- SnY2SiO7 (Cm): BLYP+U calculated smallest valence-to-conduction band gap at the same k-point 4.014 eV